Sc2HfZrAs4 (P2/m)
functional: DFT-r2SCAN
electrons per atom (filled shells, Sc 3d): 1.9
band centre from the Fermi level (filled shells, Sc 3d): -3.13 eV
electrons per atom (filled shells, Hf 5d): 3.0
electrons per atom (filled shells, Zr 4d): 3.0
band centre from the Fermi level (filled shells, Zr 4d): -3.35 eV
electrons per atom (filled shells, As 4s): 1.5

La2PBr2 (No. 164)
functional: r²SCAN+rVV10
electrons per atom (filled shells, La 5d): 1.9
electrons per atom (filled shells, La 4f): 0.2
band centre from the Fermi level (filled shells, La 4f): -2.80 eV
electrons per atom (filled shells, P 3p): 3.8
band centre from the Fermi level (filled shells, P 3p): -2.71 eV
electrons per atom (filled shells, Br 4p): 5.3

Ce2YRu2 (No. 15)
functional: DFT-r2SCAN
electrons per atom (filled shells, Ce 5d): 2.6
band centre from the Fermi level (filled shells, Ce 5d): -2.35 eV
electrons per atom (filled shells, Ce 4f): 1.1
band centre from the Fermi level (filled shells, Ce 4f): -1.48 eV
electrons per atom (filled shells, Y 4d): 1.8
band centre from the Fermi level (filled shells, Y 4d): -1.81 eV

Nb4CuSi (No. 124)
functional: DFT-r2SCAN
electrons per atom (filled shells, Nb 4d): 4.3
band centre from the Fermi level (filled shells, Nb 4d): -1.99 eV
electrons per atom (filled shells, Cu 3d): 9.5
band centre from the Fermi level (filled shells, Cu 3d): -3.76 eV
electrons per atom (filled shells, Si 3p): 2.8
band centre from the Fermi level (filled shells, Si 3p): -3.80 eV

Mg2CoRh5B2 (No. 127)
functional: DFT-r2SCAN
electrons per atom (filled shells, Co 3d): 7.5
band centre from the Fermi level (filled shells, Co 3d): -3.30 eV
electrons per atom (filled shells, Rh 4d): 8.4
band centre from the Fermi level (filled shells, Rh 4d): -2.90 eV
electrons per atom (filled shells, B 2p): 2.5
band centre from the Fermi level (filled shells, B 2p): -4.65 eV

Sc5TiN6 (No. 12)
functional: DFT-r2SCAN
electrons per atom (filled shells, Sc 3d): 1.5
band centre from the Fermi level (filled shells, Sc 3d): -3.90 eV
electrons per atom (filled shells, Ti 3d): 2.3
band centre from the Fermi level (filled shells, Ti 3d): -4.05 eV
electrons per atom (filled shells, N 2p): 4.2
band centre from the Fermi level (filled shells, N 2p): -4.01 eV

K5IBr4 (No. 139)
functional: r²SCAN+rVV10
electrons per atom (filled shells, K 3p): 6.0
band centre from the valence band top (filled shells, K 3p): -11.94 eV
electrons per atom (filled shells, I 5p): 5.7
band centre from the valence band top (filled shells, I 5p): -0.53 eV
electrons per atom (filled shells, Br 4p): 5.8
band centre from the valence band top (filled shells, Br 4p): -0.91 eV

LaIr3Ge2 (No. 191)
functional: DFT-r2SCAN
electrons per atom (filled shells, Ge 4s): 1.3
band centre from the Fermi level (filled shells, Ge 4s): -10.08 eV
electrons per atom (filled shells, Ge 4p): 2.7
band centre from the Fermi level (filled shells, Ge 4p): -4.62 eV

Ba5Bi2O10 (No. 9)
functional: DFT-r2SCAN
electrons per atom (filled shells, Ba 5p): 5.9
band centre from the valence band top (filled shells, Ba 5p): -11.00 eV
electrons per atom (filled shells, Bi 6s): 1.0
band centre from the valence band top (filled shells, Bi 6s): -8.68 eV
electrons per atom (filled shells, Bi 6p): 1.1
band centre from the valence band top (filled shells, Bi 6p): -3.94 eV

SrPb2PtO6 (No. 14)
functional: DFT-r2SCAN
electrons per atom (filled shells, Pb 6s): 1.6
band centre from the Fermi level (filled shells, Pb 6s): -6.84 eV
electrons per atom (filled shells, Pb 6p): 1.0
band centre from the Fermi level (filled shells, Pb 6p): -3.92 eV
electrons per atom (filled shells, Pt 5d): 7.4
band centre from the Fermi level (filled shells, Pt 5d): -4.52 eV

LuIn(BO3)2 (No. 148)
functional: DFT-r2SCAN
electrons per atom (filled shells, In 5p): 0.7
band centre from the valence band top (filled shells, In 5p): -4.02 eV
electrons per atom (filled shells, B 2p): 1.0
band centre from the valence band top (filled shells, B 2p): -4.46 eV
electrons per atom (filled shells, O 2p): 4.9
band centre from the valence band top (filled shells, O 2p): -2.79 eV

W2Pd3Pt (Pmm2)
functional: DFT-r2SCAN
electrons per atom (filled shells, W 5d): 4.8
band centre from the Fermi level (filled shells, W 5d): -3.12 eV
electrons per atom (filled shells, Pd 4d): 9.1
band centre from the Fermi level (filled shells, Pd 4d): -3.82 eV
electrons per atom (filled shells, Pt 5d): 8.8
band centre from the Fermi level (filled shells, Pt 5d): -4.28 eV

δ1-LiZnPO4
functional: DFT-r2SCAN
electrons per atom (filled shells, Zn 3d): 9.9
band centre from the valence band top (filled shells, Zn 3d): -3.84 eV
electrons per atom (filled shells, P 3p): 1.1
band centre from the valence band top (filled shells, P 3p): -5.02 eV
electrons per atom (filled shells, O 2p): 5.2
band centre from the valence band top (filled shells, O 2p): -2.78 eV

Cs3YSc2Te6 (No. 12)
functional: r²SCAN+rVV10
electrons per atom (filled shells, Cs 5p): 6.0
band centre from the valence band top (filled shells, Cs 5p): -9.04 eV
electrons per atom (filled shells, Y 4d): 1.8
electrons per atom (filled shells, Sc 3d): 1.6
electrons per atom (filled shells, Te 5s): 1.8
band centre from the valence band top (filled shells, Te 5s): -10.40 eV

SrNiIr2Ga4 (No. 166)
functional: DFT-r2SCAN
electrons per atom (filled shells, Ni 3d): 8.9
band centre from the Fermi level (filled shells, Ni 3d): -2.07 eV
electrons per atom (filled shells, Ir 5d): 8.1
band centre from the Fermi level (filled shells, Ir 5d): -2.96 eV
electrons per atom (filled shells, Ga 4s): 1.2
band centre from the Fermi level (filled shells, Ga 4s): -7.03 eV

AgTe3I (Pmna)
functional: r²SCAN+rVV10
electrons per atom (filled shells, Ag 4d): 9.9
band centre from the valence band top (filled shells, Ag 4d): -3.60 eV
electrons per atom (filled shells, Te 5s): 1.9
band centre from the valence band top (filled shells, Te 5s): -11.16 eV
electrons per atom (filled shells, Te 5p): 4.0
band centre from the valence band top (filled shells, Te 5p): -2.83 eV

NaMo6Br13 (No. 2)
functional: r²SCAN+U+rVV10
electrons per atom (filled shells, Mo 4d): 5.0
band centre from the valence band top (filled shells, Mo 4d): -2.20 eV
electrons per atom (filled shells, Br 4p): 5.3
band centre from the valence band top (filled shells, Br 4p): -2.64 eV

In2O3 (No. 62)
functional: DFT-r2SCAN
electrons per atom (filled shells, In 5s): 0.6
band centre from the valence band top (filled shells, In 5s): -4.66 eV
electrons per atom (filled shells, In 5p): 0.7
band centre from the valence band top (filled shells, In 5p): -2.95 eV
electrons per atom (filled shells, O 2p): 4.9
band centre from the valence band top (filled shells, O 2p): -1.88 eV

SrZnSn3 (I4mm)
functional: DFT-r2SCAN
electrons per atom (filled shells, Zn 3d): 10
band centre from the Fermi level (filled shells, Zn 3d): -7.82 eV
electrons per atom (filled shells, Sn 5s): 1.6
band centre from the Fermi level (filled shells, Sn 5s): -7.29 eV
electrons per atom (filled shells, Sn 5p): 3.1
band centre from the Fermi level (filled shells, Sn 5p): -3.00 eV

Zr2RhAl3 (No. 166)
functional: DFT-r2SCAN
electrons per atom (filled shells, Zr 4d): 3.0
band centre from the Fermi level (filled shells, Zr 4d): -1.70 eV
electrons per atom (filled shells, Rh 4d): 8.4
band centre from the Fermi level (filled shells, Rh 4d): -2.86 eV
electrons per atom (filled shells, Al 3p): 2.3
band centre from the Fermi level (filled shells, Al 3p): -3.22 eV

CuGa2Te4 (No. 111)
functional: r²SCAN+rVV10
electrons per atom (filled shells, Cu 3d): 9.8
band centre from the Fermi level (filled shells, Cu 3d): -2.39 eV
electrons per atom (filled shells, Ga 4s): 1.2
band centre from the Fermi level (filled shells, Ga 4s): -7.08 eV
electrons per atom (filled shells, Ga 4p): 1.9
electrons per atom (filled shells, Te 5s): 1.7

Fe2NiGa (No. 139)
functional: DFT-r2SCAN
electrons per atom (filled shells, Fe 3d): 6.7
band centre from the Fermi level (filled shells, Fe 3d): -2.76 eV
electrons per atom (filled shells, Ni 3d): 8.9
band centre from the Fermi level (filled shells, Ni 3d): -2.03 eV
electrons per atom (filled shells, Ga 4s): 1.3
band centre from the Fermi level (filled shells, Ga 4s): -7.59 eV

SmPdSb (No. 194)
functional: DFT-r2SCAN
electrons per atom (filled shells, Sb 5p): 3.8
band centre from the Fermi level (filled shells, Sb 5p): -3.41 eV

Cu2InGaTe4 (No. 121)
functional: r²SCAN+rVV10
electrons per atom (filled shells, Cu 3d): 9.8
band centre from the valence band top (filled shells, Cu 3d): -2.36 eV
electrons per atom (filled shells, In 5s): 1.2
band centre from the valence band top (filled shells, In 5s): -6.48 eV
electrons per atom (filled shells, In 5p): 1.7
electrons per atom (filled shells, Ga 4s): 1.2

Bi12SbO20 (I23)
functional: DFT-r2SCAN
electrons per atom (filled shells, Sb 5p): 1.2
band centre from the Fermi level (filled shells, Sb 5p): -7.29 eV
electrons per atom (filled shells, O 2p): 4.8
band centre from the Fermi level (filled shells, O 2p): -5.34 eV

LaNiCuGaSn (P4/nmm)
functional: DFT-r2SCAN
electrons per atom (filled shells, Cu 3d): 9.7
band centre from the Fermi level (filled shells, Cu 3d): -3.15 eV
electrons per atom (filled shells, Ga 4s): 1.3
band centre from the Fermi level (filled shells, Ga 4s): -6.41 eV
electrons per atom (filled shells, Ga 4p): 2.5
band centre from the Fermi level (filled shells, Ga 4p): -2.25 eV

Mo3Al2Ge4 (No. 5)
functional: DFT-r2SCAN
electrons per atom (filled shells, Mo 4d): 5.6
band centre from the Fermi level (filled shells, Mo 4d): -2.36 eV
electrons per atom (filled shells, Al 3p): 2.0
band centre from the Fermi level (filled shells, Al 3p): -4.32 eV
electrons per atom (filled shells, Ge 4s): 1.3
band centre from the Fermi level (filled shells, Ge 4s): -8.95 eV

TiCuGa (No. 63)
functional: DFT-r2SCAN
electrons per atom (filled shells, Ti 3d): 3.0
band centre from the Fermi level (filled shells, Ti 3d): -1.75 eV
electrons per atom (filled shells, Cu 3d): 9.7
band centre from the Fermi level (filled shells, Cu 3d): -3.80 eV
electrons per atom (filled shells, Ga 4s): 1.2
band centre from the Fermi level (filled shells, Ga 4s): -7.20 eV

Ca2MgSn5 (No. 55)
functional: DFT-r2SCAN
electrons per atom (filled shells, Sn 5s): 1.7
band centre from the Fermi level (filled shells, Sn 5s): -6.93 eV
electrons per atom (filled shells, Sn 5p): 3.0
band centre from the Fermi level (filled shells, Sn 5p): -2.57 eV

Bi3ScO6 (R-3)
functional: DFT-r2SCAN
electrons per atom (filled shells, O 2p): 5.0
band centre from the valence band top (filled shells, O 2p): -2.54 eV

Y6Bi3SbTe2 (No. 12)
functional: r²SCAN+rVV10
electrons per atom (filled shells, Y 4d): 2.0
electrons per atom (filled shells, Bi 6s): 1.6
band centre from the Fermi level (filled shells, Bi 6s): -11.43 eV
electrons per atom (filled shells, Bi 6p): 3.9
band centre from the Fermi level (filled shells, Bi 6p): -2.84 eV
electrons per atom (filled shells, Sb 5s): 1.5

Ti3Nb2B6 (No. 65)
functional: DFT-r2SCAN
electrons per atom (filled shells, Ti 3d): 2.8
band centre from the Fermi level (filled shells, Ti 3d): -2.13 eV
electrons per atom (filled shells, Nb 4d): 4.1
band centre from the Fermi level (filled shells, Nb 4d): -2.67 eV
electrons per atom (filled shells, B 2p): 2.6
band centre from the Fermi level (filled shells, B 2p): -4.09 eV